formula & symmetry & functional & maximum atomic magnetic moment μ_max [Bohr magnetons] & volume magnetization μ0M [T] & abs(P(EF)) [%] & magnetic energy difference ΔE = E_other − EFM (lowest-energy other order) [meV per magnetic atom] \\
\hline
MnZrAs & P-62m, #189 & r2SCAN & 3.34 & 0.00 & 0.0 & -44 \\